DFT results

In4GaP3Sb2 (space group R3m), +1.6% biaxial strain in the (11-20) plane; PET-OMAD-S (machine-learned potential); energy relative to the unstrained cell 4.166 meV/atom; mean in-plane stress, positive in tension 1.473 GPa
HfZr2C3 (space group No. 156), (0001)-plane biaxial strain: +1.6%; r2SCAN; energy relative to the unstrained cell 6.130 meV/atom; mean in-plane stress, positive in tension 3.703 GPa
BiSAt (space group No. 11), +4.5% uniaxial deformation along [100], cell otherwise fixed; r2SCAN+D3(BJ); energy relative to the unstrained cell 3.231 meV/atom; uniaxial stress, positive in tension 0.577 GPa
CdZnTe2 (space group R3m), +2.25% shear strain between [1-100] and [0001]; bond-order (force field); energy relative to the unstrained cell 1.011 meV/atom; shear stress 0.464 GPa
pyrochlore Ca2Ta2O7, uniaxial [111] strain of -1.5%; MS0; energy relative to the unstrained cell 2.812 meV/atom; uniaxial stress, positive in tension -4.368 GPa
K2NiF4-type Ca2SiO4 (space group I4/mmm), +4.5% shear strain between [001] and [100]; rev-vdW-DF2; energy relative to the unstrained cell 7.159 meV/atom; shear stress 4.764 GPa
GeS2 (space group No. 122), (001)-plane biaxial strain: +1.5%; r2SCAN; energy relative to the unstrained cell 0.615 meV/atom; mean in-plane stress, positive in tension 0.274 GPa
RbCd4P2As (space group No. 166), (0001)-plane biaxial strain: +1.5%; BEEF-vdW; energy relative to the unstrained cell 2.788 meV/atom; mean in-plane stress, positive in tension 1.230 GPa
B2 CoGa (space group No. 221), uniaxial [001] strain of +2%; LDA; energy relative to the unstrained cell 0.766 meV/atom; uniaxial stress, positive in tension 1.316 GPa
ScAlN2 (space group P-4m2), +2% biaxial strain in the (110) plane, other dimensions held; AM05; energy relative to the unstrained cell 10.02 meV/atom; mean in-plane stress, positive in tension 6.654 GPa
InGa4P3Sb2 (space group No. 160), +3% (0001) biaxial strain, out-of-plane dimension fixed; HSE06; energy relative to the unstrained cell 21.05 meV/atom; mean in-plane stress, positive in tension 4.239 GPa
InGaY2N4 (space group No. 160), uniaxial [11-20] strain of +2.4%; PET-OMAD-S+D3(BJ) (machine-learned potential); energy relative to the unstrained cell 3.277 meV/atom; uniaxial stress, positive in tension 2.693 GPa